Computed values

We ran SG4 on BeCd₃SeTe₃ [Cm] and found that its CBM effective mass is 0.11 m_e.
We ran PBEsol on the Pb(Li) defect (next to 1 As, 3 Li and 2 Sb) in ordered CsLi₂As₀.₅Sb₀.₅ [Pmm2] (sublattice concentration 1/16) (remark: doubtful) and found that its substitutional energy is 1.44 eV.
When Tl4NiPtBr8 [I4/mmm] is calculated with PBEsol, the mean atomic volume is 32.6 Å³/atom.
We ran r²SCAN on a (110) film of Fe5O8 (about 10 Å thick, with Se for the outermost O) and found that its electronic density of states near the Fermi level (within about 0.2 eV) is 0.255 states/eV per atom, its degree of spin polarisation around EF is -81.25 % and its largest single-site spin moment (m_max) is 3.988 μB.
We ran HISS on the (11-20) surface of CuCoS₂ [R-3m] (14.9 Å thick film) (remark: doubtful: it includes the strain energy of another functional's geometry) and found that its surface energy per unit area is 0.96 J m⁻².
When the Na(Zr) defect in ordered Hf₀.₅Zr₀.₅Zn [P4/mmm] (sublattice concentration 1/8) is calculated with mBEEF, the theoretical HOMO-LUMO energy gap ΔEHL is 0.000 eV.
When MoRh₃Al₂ [P4/mmm] is calculated with PBEsol, the elastic stiffness c33 is 353.2 GPa, the elastic stiffness c44 is 159.5 GPa, the Hill-averaged Poisson ratio is 0.263, the aggregate compressional wave velocity VP is 6.682 km/s, the transverse elastic wave velocity in the polycrystal is 3.790 km/s and the elastic Debye temperature θD is 527.0 K.
When the (10-10) surface of TaCo₃ [P6₃/mmc] (8.8 Å thick film) is calculated with SOGGA, the net spin moment is 0.57 Bohr magnetons per atom.
We ran MGGAC on the Te(Br) defect in a sheet of CuC₂NH₂Br (doped with 25% tellurium) and found that its largest single-site spin moment (m_max) is 0.243 μB.
We ran SOGGA on the neutral V(O) defect in Lu₅Sn₃O [Fmmm] (vs. pure elements, 36 atoms/cell) (remark: doubtful: it includes the strain energy of another functional's geometry) and found that its defect formation enthalpy ΔHf is 6.24 eV.
We ran HSE06 on the (110) surface of NiAu2Zn [P4mm] (4.0 Å film) and found that its theoretical energy band gap is 0.00 eV.
When CuSiAsS [R3m] is calculated with r²SCAN, the orientationally averaged effective hole mass (harmonic average) is 0.381 m_e.
We ran MACE-MPA-0 (machine-learned potential) on spinel CdAl₂O₄ [Fd-3m] and found that its arithmetic mean of the Voigt and Reuss shear moduli is 64.20 GPa, its polycrystalline Young's modulus (Hill) is 170.7 GPa, its elastic stiffness c11 is 206.1 GPa, its elastic stiffness c12 is 146.4 GPa, its elastic stiffness c44 is 106.5 GPa and its Hill-averaged Poisson ratio is 0.329.
When a 2D form of NbS₂ is calculated with r²SCAN, the WF is 5.49 eV.
We ran HSE06 on Ge₅Si [P2₁] and found that its shortest distance between non-H atoms is 2.427 Å.
We ran r²SCAN on TiRuIrSn [Imm2] and found that its incompressibility is 228 GPa.
When Mg₃Ti₅BiO₁₅ [P1] (distant pair) is calculated with OFR2 (remark: doubtful: it includes the strain energy of another functional's geometry), the pair interaction energy E_int (negative values indicate attraction) is -0.599 eV.
When the (101) surface of Zr₄PtAg [P4/mmm] (9.5 Å thick film) is calculated with r²SCAN+SOC, the electronic density of states near the Fermi level (within about 0.2 eV) is 0.796 states/eV per atom.
Experiment gives HfO2 (phase not stated) an electron affinity of 2.5 eV. We ran LDA on the (110) surface of monoclinic HfO₂ (3.6 Å thick film) and found that its CBM depth below vacuum is 3.03 eV.
When Nb₈Ru₃IrCo₁₂ [R-3m] is calculated with r²SCAN, the formation energy from the elements is -0.05 eV per atom.
We ran PBEsol on Li₅Y₃ [Amm2] and found that its transverse elastic wave velocity in the polycrystal is 2.327 km/s and its elastic Debye temperature θD is 266.2 K.
We ran r²SCAN on a thin (001)-oriented layer of TiPdP (film thickness ~11 Å, plane indexed on the ordered lattice, Zr replacing the outermost Ti atoms) and found that its WF is 3.45 eV.
We ran PBEsol on the neutral V(C) defect (site 2 of 3) in Ti₆Cr₂C₃N₅ [P1] (vs. pure elements, 32 atoms/cell) and found that its defect formation enthalpy ΔHf is 0.72 eV.
When Co substituting for Al in RuAl2 [I4/mmm] (1 in 32) is calculated with PBEsol (remark: doubtful: the moment doesn't fit the electron count, so bands are partly filled on this k-mesh), the total spin magnetic moment of the cell is 0.627 μB and the largest single-site spin moment (m_max) is 0.836 μB.